When Ti6Si2B in P-62m is calculated with r2SCAN, the formation energy from the elements is -0.7 eV atom⁻¹.